| Crystal | Symmetry | Case | Functional | Remark | top zone-centre optical mode [cm-1] |
|---|---|---|---|---|---|
| Y3As2Bi | No. 164 | biaxially strained by -1.6% in the (0001) plane | PBEsol | without LO-TO splitting | 205 |
| BiTeF | No. 156 | -0.8% axial strain in the [11-20] direction | LDA | doubtful: it relaxed to a cell whose proportions differ from the given one's by over 8%; without LO-TO splitting | 193 |
| SrGaB2O6 | No. 148 | biaxially strained by -1% in the (0001) plane | r2SCAN | without LO-TO splitting | 1250 |
| Ga2B2P3Sb | No. 160 | - | MACE-MPA-0 (machine-learned potential) | without LO-TO splitting | 627 |
| YInS3 | No. 36 | - | rVV10 | without LO-TO splitting | 340 |
| ordered Cd0.75Zn0.25Se0.25Te0.75 | No. 160 | biaxially strained by -2.25% in the (10-10) plane, cell otherwise fixed | r2SCAN | without LO-TO splitting | 224 |
| Zn2BiSbO6 | No. 148 | - | PBEsol+U+D3(BJ) | without LO-TO splitting | 648 |
| HfZr2S2Se4 | No. 156 | - | r2SCAN+D3(BJ) | without LO-TO splitting | 323 |
| Sr5SSe4 | I4/mmm | at 1 GPa | PBEsol | without LO-TO splitting | 235 |
| BeCdSi2As4 | No. 82 | - | WC | without LO-TO splitting | 479 |
| Ca3Ag2Si | No. 123 | - | HSE06 | without LO-TO splitting | 231 |
| NaBaBiWO6 | No. 216 | - | PBEsol | without LO-TO splitting | 851 |
| RuAl2 | No. 139 | - | PET-OMAD-S (machine-learned potential) | without LO-TO splitting | 429 |
| CaSc2ZrO6 | No. 146 | at 2.5 GPa | r2SCAN | without LO-TO splitting | 673 |
| Sr2BaAl | No. 99 | - | HSE06 | without LO-TO splitting | 166 |
| Li2AlIrO4 | P2/m | - | LDA | without LO-TO splitting | 625 |
| Ba4BiCl5 | No. 71 | - | MACE-MPA-0 (machine-learned potential) | without LO-TO splitting | 166 |
| CsBrCl2 | R-3m | - | r2SCAN | without LO-TO splitting | 271 |
| YNiCuZn | No. 160 | - | SevenNet-l3i5 (machine-learned potential) | without LO-TO splitting | 220 |
| Nb4Ag3 | No. 191 | - | PBEsol | without LO-TO splitting | 308 |
| LaAl2Ge2 | No. 164 | - | rev-vdW-DF2 | without LO-TO splitting | 274 |
| TiRuNiAl | No. 216 | in the HfRuNiAl lattice | PET-OMat-S (machine-learned potential) | without LO-TO splitting | 261 |
| WNbAs2P2 | No. 8 | - | PET-OMAD-S (machine-learned potential) | without LO-TO splitting | 363 |
| ordered In0.5Al0.5P | No. 115 | - | PBEsol | without LO-TO splitting | 413 |
| RuPd3 | No. 221 | - | r2SCAN | without LO-TO splitting | 221 |
| CdZn3S3Te | P3m1 | +1.5% uniaxial strain along [1-100] | PBEsol | without LO-TO splitting | 329 |
| K4ZnSb2 | R-3m | - | r2SCAN | without LO-TO splitting | 285 |
| Sr4PtPd | No. 12 | in the Ba4PtPd lattice | PBEsol | without LO-TO splitting | 117 |
| Y2CN2O2 | No. 164 | under +6.75% shear between [11-20] and [1-100] | r2SCAN | without LO-TO splitting | 2141 |
| Li2SnO3 | Cmc21 | - | rigid-ion Morse (force field) | without LO-TO splitting | 770 |
| Sn2Ge7Si3 | No. 156 | under +3% shear between [1-100] and [11-20] | r2SCAN | without LO-TO splitting | 450 |
| ordered Si0.5Ge0.125Sn0.375 | No. 3 | +2.4% axial strain in the [001] direction | GFN1-xTB (tight binding) | without LO-TO splitting | 447 |